Q: What does GGA-PBEsol give for Ga2AlAs3 (010) (Cmc21, #36) (d_slab = 10.4 Å)?
A: The specific surface energy is 0.6 J m-2.

Q: What does MACE-MPA-0 (machine-learned potential) give for HfTiN2 (010) (Pmmn, #59) (d_slab = 4.4 Å)?
A: The specific surface energy is 1.4 J m-2.

Task: estimate the GGA-PBEsol result for the (010) surface of GaAlO3 (Cc) (8.4 Å film).
Answer: specific surface energy 1.1 J m-2

Task: estimate the r²SCAN result for TiVSi4 (010) (Amm2, #38) (d_slab = 5.2 Å).
Answer: specific surface energy 2.0 J m-2